[DFT-r2SCAN] CrMnF5 [C2/c]: largest atomic spin magnetic moment = 4.610 μ_B
[DFT-PBEsol] LiNbO3-type SnMnO3, +1% biaxial strain in the (0001) plane (remark: doubtful: differences from other cells or methods may come from unequal k-meshes, smearings or other settings): largest atomic spin magnetic moment = 3.914 μ_B